{"compound": "C16H22Cl2N2O6PdS2", "space_group": "P-1, #2", "method": "r2SCAN+rVV10", "mean Bader basin volume (Cl) [Å³]": 32.9}
{"compound": "AuYb3O6", "space_group": "P-1, #2", "method": "r2SCAN", "formation energy [eV/atom]": -2.68}
{"compound": "C5H8F4N2O", "space_group": "C2/c", "method": "r2SCAN+rVV10 shifted to the HSE06 gap", "onset of direct absorption at 1 per μm [eV]": 6.54, "theoretical onset above band gap [eV]": 0.14, "onset of direct absorption at 10 per μm [eV]": 7.88, "direct absorption at 589 nm [per μm]": 0.00, "efficiency of an ideal solar cell 0.5 μm thick by direct absorption [%]": 0.0}
{"compound": "Hf2ON2", "space_group": "C2", "method": "r2SCAN with spin–orbit coupling", "r2SCAN gap with the coupling [eV]": 2.75}
{"compound": "UCdLi2Cl8", "space_group": "P2/m, #10", "method": "r2SCAN+U", "formation energy [eV/atom]": -1.86}
{"compound": "Al2MgI8", "space_group": "C2/m, #12", "method": "r2SCAN+rVV10", "mean Bader charge (Mg) [e]": 1.68, "mean Bader charge (Al) [e]": 2.19, "mean Bader charge (I) [e]": -0.76}
{"compound": "Y6AgIn3", "space_group": "P21/m", "method": "r2SCAN", "formation energy [eV/atom]": -0.42}
{"compound": "BaCuO2", "space_group": "P3121", "method": "r2SCAN", "nearest neighbours (Cu–O) [Å]": 1.86, "nearest neighbours (Ba–O) [Å]": 2.67}
{"compound": "In2MgSc2", "space_group": "P4/mbm, #127", "method": "r2SCAN", "width of hyperbolic range [eV]": 0.00, "mean interband ε2 from 800 to 2500 nm": 34}
{"compound": "C18H24O2", "space_group": "P-1, #2", "method": "r2SCAN+rVV10", "shear modulus [GPa]": 6.7, "Young's modulus [GPa]": 17.2, "Poisson ratio": 0.29, "density [g/cm³]": 1.28, "hydrostatic bulk modulus [GPa]": 11.6, "universal anisotropy index": 4.5}
{"compound": "SnCu3", "space_group": "R-3m, #166", "method": "r2SCAN", "resistivity times mean free path along worst axis [×10⁻¹⁶ Ω m²]": 15.4}
{"compound": "KMnGa2(PO4)3·2H2O", "space_group": "C2/c, #15", "method": "r2SCAN+U", "theoretical least direct gap [eV]": 3.72}